First-principles data

HSE06 ΔSCF on r2SCAN geometries gives the H_i defect in ZB GaAs (charge -1, atom: As with 4 Ga at 2.44 to 2.91 Å, 4.6 Å from the defect) (remark: such values missed their lab check; one k-point can split like atoms by about 0.3 eV) an EB(As 3d) − EB(As 3d, perfect crystal) of -0.70 eV.
PBEsol ΔSCF on HSE06 geometries predicts that an As atom (bonded to 2 Al at 2.50 to 2.63 Å, 1 Ga at 2.63 Å and 1 In at 2.79 Å; 1.0 Å into the In0.5Ga0.5As from the interface) in a stack of Al2O3 on As-terminated In0.5Ga0.5As(001) (remark: atoms' shifts narrowly missed their lab check; one small model of the interface; the alloy is an ordered stand-in) has a core-level shift (CLS) of As 3d from its mean binding energy at interior sites of the In0.5Ga0.5As of -0.09 eV, an initial-state contribution to the As 3d core-level shift relative to the mean line inside the In0.5Ga0.5As of -0.16 eV and a core-hole screening contribution to the As 3d shift with respect to the average line in the interior of the In0.5Ga0.5As of 0.07 eV.